First-principles data

the reaction Ir(C2H4)2(acac)* → Ir(CH3C(O)CC(CH3)O)(C2H4)2* + H* on Ir(111) precovered with 11.2 Al per nm², 1.61 nm² cell, acac: acetylacetonate by harmonic transition-state theory on r2SCAN+rVV10//rev-vdW-DF2 (remark: the same calculation in rev-vdW-DF2 missed its lab check on clean surfaces' barriers; the surface itself rearranges; an adsorbed state may be short-lived; the barrier may be too high, as the path starts above the reactants' lowest state; the search may have missed a lower arrangement of the layer; may be too fast, as any rise to the separated fragments isn't counted) -> log10 kf(200 °C) in s⁻¹ -4.3, log10 kf(300 °C) in s⁻¹ -1.0, log10 kf(400 °C) in s⁻¹ 1.3
a 3-atom Fe cluster on α-cristobalite SiO2(101) with 4.9 F per nm², lowest form found, unreacted with the surface by r2SCAN+rVV10 (remark: this method missed its lab check; rests on an intact structure that is metastable against reacting with the surface) -> Eb = [n E_adatom/slab − E_cluster/slab − (n − 1) E_slab]/n 1.56 eV, dissociation energy for loss of one atom as an isolated adatom 2.43 eV, energy per atom above the bulk-metal reference 3.14 eV, per-atom atomisation energy of the adsorbed cluster into gas-phase atoms, leaving the clean slab 1.75 eV
ScF3(100) surface at a six-coordinate site, reaction ScBr3* → Sc vacancy + ScBr3(g) at a top Sc atom (originally bonded to 6 F), 1.62 nm² surface cell by rev-vdW-DF2//r2SCAN+rVV10 (remark: not checked against measurements; a state may be metastable; includes a rearrangement of the surface; the vacancy's form may be peculiar to r2SCAN+rVV10) -> etch product desorption energy 3.72 eV
t-hafnium oxide, Cd-on-Hf substitution by r²SCAN -> r_min(Cd–O), charge state q = 0 2.22 Å, Cd displacement from the ideal lattice site, charge state 0 0.13 Å
HF-induced splitting of Si(OH)3-OSi(OH)3 (SiO2 model cluster) at its Si–O bond under aqueous conditions, microsolvated by 2 extra waters, 1 mol/L etchant, associative route by DLPNO-CCSD(T)/CBS//B3LYP-D4 plus ωB97M-V/SMD solvation (remark: this method missed its lab check) -> Gibbs free energy of association of the separated reactants into the reactant complex at 25 °C 21.6 kJ/mol, Gibbs free energy difference ΔG at 25 °C of transition state 1 (Si-F formation accompanied by H transfer) with respect to the sum of the isolated reactants 69.3 kJ/mol, Gibbs free energy of the first intermediate (adduct) relative to the separated reactants at 25 °C 49.4 kJ/mol, G(INT2, adduct) − G(separated reactants) at 25 °C 41.1 kJ/mol, Gibbs free energy change from the isolated reactants to transition state 3 (silicon–oxygen bond scission) at 25 °C 42.1 kJ/mol, Gibbs free energy of the product complex relative to the separated reactants at 25 °C 10.3 kJ/mol
(2×1)-reconstructed Si(100) surface with each dimer capped by one NH2 and one H and all NH2 on the same side of the row, band of the symmetric N-H stretch of weakly hydrogen-bonded NH2 bonded to Si (one mode per cell) at the reacting site after the step N-H* + SiMe3(NMe2) → N-SiMe3* + HNMe2, cell area 1.2 nm² by r2SCAN+rVV10 (remark: not checked against measurements; the product may have lower forms) -> infrared intensity I⊥ (per cell, field perpendicular to the surface plane) 4.5 km/mol
hexagonal boron nitride, complex of a B-on-N antisite and an Al-on-B substitution, at the measured lattice, charge +3, spin 1/2, about Cs symmetry, nucleus: Al with 3 N at 1.98 to 1.99 Å and 1 B at 2.13 Å, part of the defect, 2.13 Å from the atom with the most spin by r2SCAN on HSE06 geometries (remark: the isotropic part lacks core polarization) -> ²⁷Al Fermi contact coupling A_iso 180 MHz, ²⁷Al anisotropic hyperfine constant b (A∥ = a + 2b) 6.24 MHz
amorphous oxide of In and Ga in the atomic ratio 1:5, O atom (bonded to 1 In and 2 Ga at 1.81 to 2.57 Å), undefected host, quenched structure no. 3 by HSE06 on r2SCAN geometries (remark: such values missed their lab check; a learned potential made the glass; the sign means little, as η is near 1) -> NQCC C_Q for ¹⁷O 4.92 MHz
clean InP(110) slab, etch step SF4(g) → 2 F (each on 1 In) + SF2 (on 1 P) (SF4 breaking its S-F bond), 1.47 nm² surface cell by r2SCAN+rVV10 (remark: the saddle may be that of another motion) -> F-S separation at the saddle point (bond broken in the reaction) 2.15 Å, lower bound on the magnitude of the transition-state imaginary frequency 82 cm-1
amorphous oxide of Ga and Zn in the atomic ratio 1:2, Ga atom (neighbours O at 1.76, 1.77 and 1.79 Å; nearest metal Zn at 2.84 Å; 2.59 Å from the defect) at an O vacancy (charge +2; the missing O was bonded to 1 Ga and 2 Zn; nearest metals Zn at 1.7 Å, Ga at 2.6 Å, Zn at 3.1 Å, Zn at 3.2 Å and Ga at 3.3 Å) by LAK ΔSCF on r2SCAN geometries (remark: not checked against measurements; a learned potential made the glass; without the cell's charged background, about 0.2 eV higher per unit of positive charge) -> ΔBE(Ga 2p) relative to the Ga mean in the defect-free film 0.65 eV
AlN(10-10) surface with each top-layer Al capped by one OH and each top-layer N by one H, band of the O-H stretch of weakly hydrogen-bonded OH bonded to Al (4 modes per cell) at the reacting site before the step O-H* + MoO2Cl2 → O-MoO2Cl* + HCl, cell area 0.9 nm² by r2SCAN+rVV10 -> mean bond distance of the stretching bonds 0.965 Å, longitudinal Cartesian force constant between the bonded atoms 48.5 eV/Å², H-bond length d(H···O) 2.35 Å
clean Mo(110) surface, band of the bend of CH bonded to two C and two Mo (mixed with the bend of CH bonded to two C and Mo; C-C stretch of CH bonded to two C and two Mo; the 6th highest in wavenumber of 7 such; 2 modes per cell) at the reacting site after the step RuCp2 → Ru(C5H5)* + C5H5*, cell area 1.1 nm² by r2SCAN+rVV10 (remark: such values missed their lab check in r2SCAN+rVV10; the product may have lower forms) -> intensity-weighted ⟨ν̃_harm⟩ 871 cm-1
β-Ga2O3 (space group C2/m), S on O's site next to Zn on Ga's site, charge 0, spin 1/2, on the Ga site with 4 O at a mean 1.84 Å and the O site with 3 Ga at a mean 1.91 Å, about Cs symmetry, nucleus: O with 4 Ga at 1.88 to 2.10 Å, 2.96 Å from the atom with the most spin, mean of 2 alike by r2SCAN on HSE06 geometries (remark: this charge is never the stable one) -> e²qQ/h for ¹⁷O -2.54 MHz, Voronoi spin population of the atom 0.023 electrons
amorphous In-Ga-Zn oxide (In:Ga:Zn = 3:2:1), H atom (neighbours Zn at 1.69 Å (which has 5 O), Ga at 1.77 Å (4 O); nearest O at 2.34 and 2.58 Å) at an O vacancy holding one H (charge -1; as H on metal; the missing O was bonded to 1 In, 2 Ga and 1 Zn; nearest metals Ga at 1.8 Å, In at 1.9 Å, Ga at 2.3 Å, Zn at 2.3 Å and Ga at 3.5 Å) by r²SCAN (remark: such values missed their lab check, which had only other elements; a learned potential made the glass; metals trap two of the electrons, and in HSE06 such forms are almost never as stable as charge +1) -> ²H QCC (C_Q) 0.065 MHz, EFG asymmetry parameter η 0.17
m-zirconia, Pd-on-Zr substitution, overall spin moment 0 μB when the defect charge is -2, 1 μB when it is -3 by DD-r2SCAN (remark: such values missed their lab check) -> lattice relaxation energy in charge state -2, starting from the relaxed structure of charge state -3 1.36 eV, HR factor, q = -2, starting at the q = -3 geometry 25, effective phonon energy at charge -2, -2/-3 configuration coordinate 50 meV, lattice relaxation energy in charge state -3, starting from the relaxed structure of charge state -2 1.30 eV, HR factor, q = -3, starting at the q = -2 geometry 27, effective phonon energy at charge -3, -2/-3 configuration coordinate 44 meV
gas-phase reaction RhCl2I + HI → RhClI2 + HCl by ωB97M-V//ωB97X-D3(BJ) (remark: this method missed its lab check on transition metals' reaction enthalpies; a ground state's spin is unsure) -> ΔH of reaction at 298 K -48.5 kJ/mol, ΔGr at 1 bar and 100 °C -44.1 kJ/mol, ΔGr at 1 bar and 200 °C -42.7 kJ/mol, ΔGr at 1 bar and 300 °C -41.3 kJ/mol, ΔGr at 1 bar and 400 °C -39.9 kJ/mol
YF3 bulk (space group Pnma), etch reaction YF3(s) + 2 PMe3(g) → YF3(PMe3)2(g) by HSE06-D3(BJ)//r2SCAN+rVV10 (remark: only r2SCAN+rVV10 has a lab check's verdict) -> overall reaction energy per removed atom 2.38 eV
interstitial Ni atom in amorphous hydrogenated silicon carbonitride, a-SiCN:H, containing 21 at.% H, net charge 0, mean of per-cell minimum-energy sites by r²SCAN (remark: not checked against measurements; the glass is a bond-switching model; the guest binds to a flaw of the glass in some cells; the glass settled further in some cells) -> incorporation energy with respect to bulk Ni 0.38 eV, formation energy with μ_Ni set to the energy of an isolated Ni atom -4.21 eV
Ge(111):Cl (1 ML Cl on the top Ge atoms) after adsorption of 0.8 O per nm², 1.25 nm² surface cell by HSE06//r2SCAN+rVV10 (remark: a rebuilt layer, which a real surface needn't reach; r2SCAN+rVV10 missed its lab check on level shifts) -> shift of the vacuum level from the unmodified surface, relative to the potential deep in the slab 0.08 eV
tetragonal polymorph of HfO2 (P42/nmc) with 3.12% of its cation sites taken by Si and 3.12% by Ti, cell and ions relaxed to zero stress, single Hf30SiTiO64 SQS cell by HSE06 on r2SCAN+rVV10 geometries (remark: not checked against measurements; the tetragonal cell is distorted, and is tetragonal only on average) -> calculated Eg (counting any defect levels) 5.08 eV
Si-Si bond cleavage in SiF3-SiH2F (a cluster model of silicon) by HF in aqueous solution, extra explicit waters: 3, etchant: 1 M, mechanism: associative, path: alternative to the lowest found by ωB97M-V/SMD//B3LYP-D4 (remark: this method missed its lab check) -> overall free-energy barrier ΔG‡ (25 °C, largest climb from the reactants or any earlier minimum) 109.4 kJ/mol
reaction Ru(CH2CHCHCH2)(PhEt)* + O* → Ru(CH2CHCHCH)(PhEt)* + OH* on Ru(0001) precovered with 7.5 O per nm², 1.59 nm² cell, PhEt: ethylbenzene by harmonic transition-state theory on rev-vdW-DF2 (remark: this method missed its lab check on clean surfaces' barriers; an adsorbate's ring lies on the surface, and has nearly left its metal; an adsorbed state may be short-lived; the barrier may be far too high, as the path may not begin at the reactant's lowest pose; may be too fast, as any rise to the separated fragments isn't counted) -> log10 of the forward rate constant in s⁻¹ at 200 °C, per site at unit coverages -5.7, log10 of the forward rate constant in s⁻¹ at 300 °C, per site at unit coverages -2.4, log10 of the forward rate constant in s⁻¹ at 400 °C, per site at unit coverages -0.1
GaP (gallium phosphide), complex of a Si-on-Ga substitution and an O-on-P substitution, charge 0, Cs symmetry, local vibrational mode: the 2nd highest of 6, an asymmetric P-Si-P stretch by PBEsol at r2SCAN's lattice -> vibrational wavenumber in the harmonic approximation using a cell with 64 sites and a single k point 477 cm-1
ZnTe (zinc telluride), complex of a Te vacancy and a P-on-Te substitution, q = +1, point group Cs by r²SCAN -> mean P–Zn distance over 4 neighbors of the defect P atom in a 64-site cell with one k-point 2.313 Å, net μ_spin 0 Bohr magnetons